Relaxed structures from a DFT study of Cu(CH3N(CH3)CH2C(CH3)O)(dmap) adsorbed on Al/Cu-terminated η2-CuAl(001) (axes b < c < a)

They can include metastable forms and reference structures, such as a clean host or a free molecule. Learned potentials proposed many of the starting structures, and made any amorphous part.

A slab (Al72C10Cu67H23N2O2), relaxed in rev-vdW-DF2 with the first 96 atoms held:
176
Lattice="12.7364 0 0 -3.9308 11.6078 0 0 0 30" pbc="T T F"
Al 2.988 1.012 6
Al 9.356 1.012 6
Cu 0.957 2.48 6.026
Cu 7.325 2.48 6.026
Al 1.677 4.881 6
Al 8.045 4.881 6
Cu -0.354 6.35 6.026
Cu 6.015 6.35 6.026
Al 0.367 8.75 6
Al 6.735 8.75 6
Cu -1.664 10.219 6.026
Cu 4.704 10.219 6.026
Al 0.236 0.08 6.053
Al 6.604 0.08 6.053
Al -1.074 3.949 6.053
Al 5.294 3.949 6.053
Al -2.385 7.819 6.053
Al 3.984 7.819 6.053
Cu 3.058 3.192 7.314
Cu 9.426 3.192 7.314
Cu 1.748 7.061 7.314
Cu 8.116 7.061 7.314
Cu 0.438 10.931 7.314
Cu 6.806 10.931 7.314
Cu 5.284 1.789 7.399
Cu 11.652 1.789 7.399
Cu 3.973 5.659 7.399
Cu 10.341 5.659 7.399
Cu 2.663 9.528 7.399
Cu 9.031 9.528 7.399
Al 0.909 2.464 8.638
Al 7.277 2.464 8.638
Al -0.401 6.334 8.638
Al 5.967 6.334 8.638
Al -1.711 10.203 8.638
Al 4.657 10.203 8.638
Al 3.487 1.181 8.86
Al 9.855 1.181 8.86
Al 2.177 5.05 8.86
Al 8.545 5.05 8.86
Al 0.866 8.919 8.86
Al 7.235 8.919 8.86
Al 4.754 3.767 9.083
Al 11.123 3.767 9.083
Al 3.444 7.636 9.083
Al 9.812 7.636 9.083
Al 2.134 11.505 9.083
Al 8.502 11.505 9.083
Cu 1.69 0.572 10.321
Cu 8.059 0.572 10.321
Cu 0.38 4.442 10.321
Cu 6.748 4.442 10.321
Cu -0.93 8.311 10.321
Cu 5.438 8.311 10.321
Cu 2.605 3.039 10.406
Cu 8.974 3.039 10.406
Cu 1.295 6.908 10.406
Cu 7.663 6.908 10.406
Cu -0.015 10.777 10.406
Cu 6.353 10.777 10.406
Al 3.986 1.35 11.72
Al 10.354 1.35 11.72
Al 0.37 2.282 11.668
Al 6.738 2.282 11.668
Cu 4.707 3.75 11.694
Cu 11.075 3.75 11.694
Al 2.676 5.219 11.72
Al 9.044 5.219 11.72
Al -0.941 6.151 11.668
Al 5.427 6.151 11.668
Cu 3.397 7.62 11.694
Cu 9.765 7.62 11.694
Al 1.366 9.088 11.72
Al 7.734 9.088 11.72
Al -2.251 10.02 11.668
Al 4.117 10.02 11.668
Cu 2.086 11.489 11.694
Cu 8.455 11.489 11.694
Cu 1.75 0.593 12.982
Cu 8.119 0.593 12.982
Cu 0.44 4.462 12.982
Cu 6.808 4.462 12.982
Cu -0.87 8.331 12.982
Cu 5.498 8.331 12.982
Cu 2.666 3.059 13.067
Cu 9.034 3.059 13.067
Cu 1.355 6.928 13.067
Cu 7.723 6.928 13.067
Cu 0.045 10.798 13.067
Cu 6.413 10.798 13.067
Al 4.659 3.734 14.305
Al 11.028 3.734 14.305
Al 3.349 7.604 14.305
Al 9.717 7.604 14.305
Al 2.039 11.473 14.305
Al 8.407 11.473 14.305
Al 7.199 2.433 14.507
Al -0.459 6.298 14.53
Al -1.799 10.179 14.53
Al 4.604 10.178 14.53
Al 0.878 2.459 14.595
Al 5.911 6.319 14.553
Al 9.809 1.174 14.721
Al 3.454 1.132 14.752
Al 2.11 5.057 14.787
Al 0.804 8.918 14.757
Al 7.192 8.908 14.757
Al 8.444 4.994 14.895
Cu 10.495 5.671 16.007
Cu 2.822 9.582 16.05
Cu 7.599 0.401 16.122
Cu 11.811 1.799 16.057
Cu 5.449 1.859 16.067
Cu 4.129 5.705 16.085
Cu 9.166 9.655 16.122
Cu 1.232 0.444 16.166
Cu -0.073 4.247 16.176
Cu 6.297 4.298 16.211
Cu 4.976 8.149 16.166
Cu -1.405 8.156 16.153
Al 9.014 7.363 17.001
Al 1.402 11.265 17.149
Cu 9.719 1.099 17.192
Al 7.785 2.622 17.19
Al 3.964 3.498 17.162
Al 0.055 6.517 17.248
Al 2.702 7.395 17.163
Cu 3.349 1.136 17.254
Cu 2.019 5.001 17.326
Al 6.402 6.476 17.345
Cu 0.727 8.889 17.272
Cu 7.087 8.89 17.252
Al -1.257 10.362 17.257
Al 5.15 10.367 17.254
Al 10.447 3.472 17.352
Al 1.278 2.554 17.538
Al 7.907 11.352 17.541
Cu 8.481 5.016 17.591
Cu -0.1 4.648 18.772
O 10.662 3.718 19.117
H 10.428 6.717 19.114
O 0.548 2.57 19.17
C 9.623 4.681 19.401
H 1.542 0.027 19.551
N 8.252 11.406 19.715
H -0.437 7.707 19.839
H 7.339 9.483 19.769
H 9.123 9.469 19.751
C 10.319 5.963 19.913
H 10.954 1.524 19.976
H 8.226 3.149 20.047
H 6.173 11.565 20.053
C 0.739 0.375 20.223
C 8.24 9.985 20.154
C 11.022 0.489 20.338
H 2.994 1.919 20.253
C 0.821 1.893 20.378
C 8.667 4.083 20.427
N -1.018 5.747 20.402
H 7.843 4.779 20.648
H 9.712 6.424 20.724
C -0.41 7.05 20.721
C 2.199 2.265 20.932
H 2.276 3.359 21.013
H 0.64 6.905 21.01
H 0.057 2.211 21.112
H -3.007 11.548 21.224
H 8.252 9.935 21.258
H 11.121 0.473 21.439
H 9.179 3.84 21.38
H 11.352 3.911 21.372
C -0.98 4.899 21.607
H -0.95 7.544 21.554
H 2.365 1.825 21.927
H 0.063 4.797 21.941
H -1.572 5.354 22.427

A slab (Al72C10Cu67H23N2O2), relaxed in rev-vdW-DF2 with the first 96 atoms held:
176
Lattice="12.7364 0 0 -3.9308 11.6078 0 0 0 30" pbc="T T F"
Al 2.988 1.012 6
Al 9.356 1.012 6
Cu 0.957 2.48 6.026
Cu 7.325 2.48 6.026
Al 1.677 4.881 6
Al 8.045 4.881 6
Cu -0.354 6.35 6.026
Cu 6.015 6.35 6.026
Al 0.367 8.75 6
Al 6.735 8.75 6
Cu -1.664 10.219 6.026
Cu 4.704 10.219 6.026
Al 0.236 0.08 6.053
Al 6.604 0.08 6.053
Al -1.074 3.949 6.053
Al 5.294 3.949 6.053
Al -2.385 7.819 6.053
Al 3.984 7.819 6.053
Cu 3.058 3.192 7.314
Cu 9.426 3.192 7.314
Cu 1.748 7.061 7.314
Cu 8.116 7.061 7.314
Cu 0.438 10.931 7.314
Cu 6.806 10.931 7.314
Cu 5.284 1.789 7.399
Cu 11.652 1.789 7.399
Cu 3.973 5.659 7.399
Cu 10.341 5.659 7.399
Cu 2.663 9.528 7.399
Cu 9.031 9.528 7.399
Al 0.909 2.464 8.638
Al 7.277 2.464 8.638
Al -0.401 6.334 8.638
Al 5.967 6.334 8.638
Al -1.711 10.203 8.638
Al 4.657 10.203 8.638
Al 3.487 1.181 8.86
Al 9.855 1.181 8.86
Al 2.177 5.05 8.86
Al 8.545 5.05 8.86
Al 0.866 8.919 8.86
Al 7.235 8.919 8.86
Al 4.754 3.767 9.083
Al 11.123 3.767 9.083
Al 3.444 7.636 9.083
Al 9.812 7.636 9.083
Al 2.134 11.505 9.083
Al 8.502 11.505 9.083
Cu 1.69 0.572 10.321
Cu 8.059 0.572 10.321
Cu 0.38 4.442 10.321
Cu 6.748 4.442 10.321
Cu -0.93 8.311 10.321
Cu 5.438 8.311 10.321
Cu 2.605 3.039 10.406
Cu 8.974 3.039 10.406
Cu 1.295 6.908 10.406
Cu 7.663 6.908 10.406
Cu -0.015 10.777 10.406
Cu 6.353 10.777 10.406
Al 3.986 1.35 11.72
Al 10.354 1.35 11.72
Al 0.37 2.282 11.668
Al 6.738 2.282 11.668
Cu 4.707 3.75 11.694
Cu 11.075 3.75 11.694
Al 2.676 5.219 11.72
Al 9.044 5.219 11.72
Al -0.941 6.151 11.668
Al 5.427 6.151 11.668
Cu 3.397 7.62 11.694
Cu 9.765 7.62 11.694
Al 1.366 9.088 11.72
Al 7.734 9.088 11.72
Al -2.251 10.02 11.668
Al 4.117 10.02 11.668
Cu 2.086 11.489 11.694
Cu 8.455 11.489 11.694
Cu 1.75 0.593 12.982
Cu 8.119 0.593 12.982
Cu 0.44 4.462 12.982
Cu 6.808 4.462 12.982
Cu -0.87 8.331 12.982
Cu 5.498 8.331 12.982
Cu 2.666 3.059 13.067
Cu 9.034 3.059 13.067
Cu 1.355 6.928 13.067
Cu 7.723 6.928 13.067
Cu 0.045 10.798 13.067
Cu 6.413 10.798 13.067
Al 4.659 3.734 14.305
Al 11.028 3.734 14.305
Al 3.349 7.604 14.305
Al 9.717 7.604 14.305
Al 2.039 11.473 14.305
Al 8.407 11.473 14.305
Al 7.203 2.433 14.507
Al -1.815 10.164 14.505
Al 4.598 10.173 14.528
Al 0.863 2.453 14.576
Al -0.388 6.333 14.62
Al 5.906 6.32 14.56
Al 3.46 1.129 14.741
Al 9.81 1.171 14.73
Al 2.13 5.033 14.778
Al 0.799 8.945 14.755
Al 7.19 8.906 14.759
Al 8.449 5.001 14.883
Cu 10.5 5.683 16.006
Cu 1.238 0.431 16.125
Cu 7.608 0.403 16.119
Cu 11.81 1.816 16.071
Cu 5.46 1.853 16.064
Cu -0.069 4.28 16.109
Cu 4.116 5.712 16.101
Cu 2.821 9.566 16.057
Cu 9.164 9.664 16.129
Cu 6.296 4.298 16.214
Cu -1.402 8.138 16.163
Cu 4.966 8.149 16.175
Al 9 7.369 16.965
Cu 3.388 1.118 17.235
Cu 9.721 1.134 17.211
Al 7.785 2.623 17.199
Al 3.962 3.503 17.15
Al 2.632 7.368 17.159
Al -1.229 10.375 17.189
Al 5.154 10.382 17.244
Al 1.424 11.243 17.157
Cu 1.98 5.015 17.323
Al 6.396 6.479 17.349
Cu 0.712 8.844 17.267
Cu 7.081 8.891 17.254
Al 10.45 3.515 17.402
Al 1.349 2.493 17.468
Cu 8.48 5.018 17.545
Al 7.883 11.354 17.54
Al -0.216 6.528 17.651
Cu 0.011 4.331 18.598
O 0.564 2.395 19.092
O 10.783 3.974 19.154
C 9.638 4.844 19.364
H -1.818 8.697 19.401
H 9.427 7.019 19.463
H -2.483 11.459 19.603
N 8.145 11.417 19.743
N -1.272 6.698 19.822
H 8.813 9.406 19.822
H 7.044 9.601 19.828
C 10.05 6.235 19.93
H 10.014 0.164 20.026
H 11.005 1.644 19.96
H 8.406 3.178 20.031
H 3.022 1.691 20.14
H -0.211 8.504 20.133
C -1.247 8.137 20.154
C 7.988 10.016 20.209
C 0.668 0.283 20.255
C 10.97 0.611 20.329
C 0.857 1.796 20.338
C 8.745 4.162 20.392
H 7.851 4.768 20.609
H -0.535 4.925 20.749
H 0.614 6.309 20.714
C 2.269 2.115 20.824
C -0.437 6.015 20.842
H 2.413 3.205 20.852
H 9.8 6.264 21.016
H 0.136 2.206 21.073
H -1.681 8.309 21.159
H 9.302 4.005 21.341
H 7.989 9.986 21.315
H -3.124 11.481 21.275
H 11.041 0.6 21.433
H 2.44 1.712 21.835
H -0.777 6.303 21.857

A slab (Al72C10Cu67H23N2O2), relaxed in rev-vdW-DF2 with the first 96 atoms held:
176
Lattice="12.7364 0 0 -3.9308 11.6078 0 0 0 30" pbc="T T F"
Al 2.988 1.012 6
Al 9.356 1.012 6
Cu 0.957 2.48 6.026
Cu 7.325 2.48 6.026
Al 1.677 4.881 6
Al 8.045 4.881 6
Cu -0.354 6.35 6.026
Cu 6.015 6.35 6.026
Al 0.367 8.75 6
Al 6.735 8.75 6
Cu -1.664 10.219 6.026
Cu 4.704 10.219 6.026
Al 0.236 0.08 6.053
Al 6.604 0.08 6.053
Al -1.074 3.949 6.053
Al 5.294 3.949 6.053
Al -2.385 7.819 6.053
Al 3.984 7.819 6.053
Cu 3.058 3.192 7.314
Cu 9.426 3.192 7.314
Cu 1.748 7.061 7.314
Cu 8.116 7.061 7.314
Cu 0.438 10.931 7.314
Cu 6.806 10.931 7.314
Cu 5.284 1.789 7.399
Cu 11.652 1.789 7.399
Cu 3.973 5.659 7.399
Cu 10.341 5.659 7.399
Cu 2.663 9.528 7.399
Cu 9.031 9.528 7.399
Al 0.909 2.464 8.638
Al 7.277 2.464 8.638
Al -0.401 6.334 8.638
Al 5.967 6.334 8.638
Al -1.711 10.203 8.638
Al 4.657 10.203 8.638
Al 3.487 1.181 8.86
Al 9.855 1.181 8.86
Al 2.177 5.05 8.86
Al 8.545 5.05 8.86
Al 0.866 8.919 8.86
Al 7.235 8.919 8.86
Al 4.754 3.767 9.083
Al 11.123 3.767 9.083
Al 3.444 7.636 9.083
Al 9.812 7.636 9.083
Al 2.134 11.505 9.083
Al 8.502 11.505 9.083
Cu 1.69 0.572 10.321
Cu 8.059 0.572 10.321
Cu 0.38 4.442 10.321
Cu 6.748 4.442 10.321
Cu -0.93 8.311 10.321
Cu 5.438 8.311 10.321
Cu 2.605 3.039 10.406
Cu 8.974 3.039 10.406
Cu 1.295 6.908 10.406
Cu 7.663 6.908 10.406
Cu -0.015 10.777 10.406
Cu 6.353 10.777 10.406
Al 3.986 1.35 11.72
Al 10.354 1.35 11.72
Al 0.37 2.282 11.668
Al 6.738 2.282 11.668
Cu 4.707 3.75 11.694
Cu 11.075 3.75 11.694
Al 2.676 5.219 11.72
Al 9.044 5.219 11.72
Al -0.941 6.151 11.668
Al 5.427 6.151 11.668
Cu 3.397 7.62 11.694
Cu 9.765 7.62 11.694
Al 1.366 9.088 11.72
Al 7.734 9.088 11.72
Al -2.251 10.02 11.668
Al 4.117 10.02 11.668
Cu 2.086 11.489 11.694
Cu 8.455 11.489 11.694
Cu 1.75 0.593 12.982
Cu 8.119 0.593 12.982
Cu 0.44 4.462 12.982
Cu 6.808 4.462 12.982
Cu -0.87 8.331 12.982
Cu 5.498 8.331 12.982
Cu 2.666 3.059 13.067
Cu 9.034 3.059 13.067
Cu 1.355 6.928 13.067
Cu 7.723 6.928 13.067
Cu 0.045 10.798 13.067
Cu 6.413 10.798 13.067
Al 4.659 3.734 14.305
Al 11.028 3.734 14.305
Al 3.349 7.604 14.305
Al 9.717 7.604 14.305
Al 2.039 11.473 14.305
Al 8.407 11.473 14.305
Al 0.854 2.441 14.544
Al 7.171 2.419 14.488
Al 5.9 6.313 14.535
Al -1.773 10.178 14.542
Al -0.426 6.328 14.586
Al 4.657 10.211 14.615
Al 2.157 5.022 14.736
Al 0.808 8.917 14.727
Al 3.44 1.16 14.77
Al 9.789 1.204 14.768
Al 8.488 5.022 14.777
Al 7.205 8.873 14.754
Cu 2.787 9.587 15.987
Cu 5.467 1.797 16.111
Cu 11.818 1.817 16.075
Cu -0.061 4.306 16.148
Cu 6.287 4.291 16.138
Cu 10.505 5.708 16.076
Cu 4.134 5.772 16.099
Cu 4.976 8.189 16.111
Cu 9.183 9.593 16.08
Cu 1.238 0.419 16.181
Cu 7.61 0.374 16.159
Cu -1.399 8.131 16.172
Al 7.785 2.623 17.133
Al 4.015 3.532 17.122
Al 10.385 3.482 17.127
Al 9.036 7.389 17.136
Cu 2.063 5.074 17.215
Cu 0.709 8.885 17.201
Al 7.689 11.215 17.177
Cu 9.691 1.049 17.285
Cu 3.381 1.13 17.284
Al 1.376 2.648 17.292
Cu 8.4 5.007 17.299
Al 6.38 6.49 17.292
Cu 7.036 8.88 17.264
Al -1.192 10.369 17.251
Al 0.008 6.465 17.502
Al 2.82 7.524 17.467
Al 1.593 11.244 17.496
Al 4.789 10.208 17.662
O 3.003 8.299 19.116
H 6.185 2.002 19.319
O -0.111 6.225 19.268
H 7.773 1.164 19.426
C 3.847 9.468 19.431
H 11.289 3.876 19.648
Cu 1.038 8.053 19.596
N 2.145 11.508 19.596
C 6.75 1.203 19.824
H 4.185 0.815 19.899
H -2.084 6.255 19.906
H 5.505 8.135 19.876
H -1.992 8.442 19.882
H 0.297 10.654 20.138
C -1.077 5.928 20.248
C 2.994 10.427 20.255
C 0.845 11.589 20.308
C 4.938 8.939 20.368
C -1.128 4.434 20.543
H 5.653 9.732 20.64
H -0.129 4.069 20.827
H 2.299 9.792 20.838
H -1.468 9.889 20.767
H 6.789 1.42 20.907
C -1.639 8.809 20.855
H 3.641 10.949 20.98
N -0.384 8.126 21.233
H 10.892 4.212 21.35
H 4.493 8.524 21.294
H 4.946 0.142 21.389
C -0.667 6.694 21.502
H -2.422 8.637 21.619
H 0.261 6.245 21.892
H -1.452 6.611 22.282
H 0.342 9.79 22.324
C 0.145 8.723 22.474
H 1.082 8.223 22.753
H -0.58 8.615 23.305

A slab (Al72C10Cu67H23N2O2, net moment 0.7 μB), relaxed in rev-vdW-DF2 with the first 96 atoms held:
176
Lattice="12.7364 0 0 -3.9308 11.6078 0 0 0 30" pbc="T T F"
Al 2.988 1.012 6
Al 9.356 1.012 6
Cu 0.957 2.48 6.026
Cu 7.325 2.48 6.026
Al 1.677 4.881 6
Al 8.045 4.881 6
Cu -0.354 6.35 6.026
Cu 6.015 6.35 6.026
Al 0.367 8.75 6
Al 6.735 8.75 6
Cu -1.664 10.219 6.026
Cu 4.704 10.219 6.026
Al 0.236 0.08 6.053
Al 6.604 0.08 6.053
Al -1.074 3.949 6.053
Al 5.294 3.949 6.053
Al -2.385 7.819 6.053
Al 3.984 7.819 6.053
Cu 3.058 3.192 7.314
Cu 9.426 3.192 7.314
Cu 1.748 7.061 7.314
Cu 8.116 7.061 7.314
Cu 0.438 10.931 7.314
Cu 6.806 10.931 7.314
Cu 5.284 1.789 7.399
Cu 11.652 1.789 7.399
Cu 3.973 5.659 7.399
Cu 10.341 5.659 7.399
Cu 2.663 9.528 7.399
Cu 9.031 9.528 7.399
Al 0.909 2.464 8.638
Al 7.277 2.464 8.638
Al -0.401 6.334 8.638
Al 5.967 6.334 8.638
Al -1.711 10.203 8.638
Al 4.657 10.203 8.638
Al 3.487 1.181 8.86
Al 9.855 1.181 8.86
Al 2.177 5.05 8.86
Al 8.545 5.05 8.86
Al 0.866 8.919 8.86
Al 7.235 8.919 8.86
Al 4.754 3.767 9.083
Al 11.123 3.767 9.083
Al 3.444 7.636 9.083
Al 9.812 7.636 9.083
Al 2.134 11.505 9.083
Al 8.502 11.505 9.083
Cu 1.69 0.572 10.321
Cu 8.059 0.572 10.321
Cu 0.38 4.442 10.321
Cu 6.748 4.442 10.321
Cu -0.93 8.311 10.321
Cu 5.438 8.311 10.321
Cu 2.605 3.039 10.406
Cu 8.974 3.039 10.406
Cu 1.295 6.908 10.406
Cu 7.663 6.908 10.406
Cu -0.015 10.777 10.406
Cu 6.353 10.777 10.406
Al 3.986 1.35 11.72
Al 10.354 1.35 11.72
Al 0.37 2.282 11.668
Al 6.738 2.282 11.668
Cu 4.707 3.75 11.694
Cu 11.075 3.75 11.694
Al 2.676 5.219 11.72
Al 9.044 5.219 11.72
Al -0.941 6.151 11.668
Al 5.427 6.151 11.668
Cu 3.397 7.62 11.694
Cu 9.765 7.62 11.694
Al 1.366 9.088 11.72
Al 7.734 9.088 11.72
Al -2.251 10.02 11.668
Al 4.117 10.02 11.668
Cu 2.086 11.489 11.694
Cu 8.455 11.489 11.694
Cu 1.75 0.593 12.982
Cu 8.119 0.593 12.982
Cu 0.44 4.462 12.982
Cu 6.808 4.462 12.982
Cu -0.87 8.331 12.982
Cu 5.498 8.331 12.982
Cu 2.666 3.059 13.067
Cu 9.034 3.059 13.067
Cu 1.355 6.928 13.067
Cu 7.723 6.928 13.067
Cu 0.045 10.798 13.067
Cu 6.413 10.798 13.067
Al 4.659 3.734 14.305
Al 11.028 3.734 14.305
Al 3.349 7.604 14.305
Al 9.717 7.604 14.305
Al 2.039 11.473 14.305
Al 8.407 11.473 14.305
Al 0.859 2.45 14.546
Al -0.457 6.313 14.523
Al 5.882 6.305 14.528
Al -1.771 10.178 14.521
Al 7.223 2.421 14.554
Al 4.615 10.2 14.603
Al 3.436 1.155 14.748
Al 0.828 8.907 14.747
Al 7.202 8.873 14.74
Al 9.787 1.184 14.778
Al 2.136 5.042 14.755
Al 8.482 5.048 14.765
Cu 5.439 1.796 16.06
Cu 11.81 1.842 16.065
Cu 10.508 5.716 16.05
Cu 4.118 5.767 16.125
Cu -1.371 8.152 16.13
Cu 2.812 9.582 16.115
Cu 9.207 9.578 16.057
Cu 1.213 0.412 16.159
Cu 7.604 0.373 16.218
Cu -0.075 4.296 16.151
Cu 6.288 4.274 16.155
Cu 4.977 8.173 16.159
Al 4 3.507 17.093
Al 7.732 11.225 17.14
Cu 3.313 1.146 17.236
Al 10.396 3.526 17.156
Cu 2.037 5.02 17.25
Al 0.113 6.518 17.242
Al 6.441 6.484 17.236
Al 9.099 7.385 17.16
Cu 0.74 8.876 17.245
Cu 7.116 8.857 17.228
Al -1.216 10.358 17.232
Cu 9.746 1.126 17.298
Al 1.321 2.62 17.317
Al 7.741 2.629 17.287
Cu 8.419 5.003 17.285
Al 2.851 7.478 17.533
Al 5.061 10.27 17.526
Al 1.448 11.283 17.486
Cu 7.882 0.734 18.85
O 5.814 0.057 19.245
O 4.439 10.217 19.208
H 5.314 7.572 19.459
N 3.22 7.511 19.718
H 3.247 1.013 19.756
H 3.907 5.503 19.759
H 2.134 5.683 19.807
H 5.829 2.723 19.887
H 7.909 3.696 20.007
H 2.187 9.347 20.009
H 6.935 9.301 20.036
H 1.172 7.881 20.077
C 3.083 6.102 20.171
C 4.574 7.969 20.174
C 5.291 0.697 20.293
C 2.144 8.309 20.361
C 4.787 9.472 20.356
C 3.852 0.537 20.578
H -0.381 11.084 20.58
N 7.483 1.747 20.719
C 6.011 1.948 20.671
H 9.261 2.877 20.825
C 8.175 3.04 20.849
C 6.237 9.71 20.785
H 6.43 10.79 20.864
H 4.774 7.501 21.158
H 4.126 9.808 21.176
H 3.11 6.063 21.276
H 3.564 1.006 21.529
H 2.251 8.271 21.461
H 5.639 2.349 21.636
H 7.901 3.537 21.801
H 6.447 9.241 21.76
H 3.312 11.578 21.821
H 8.898 0.67 21.857
C 7.825 0.899 21.873
H 7.581 1.415 22.823
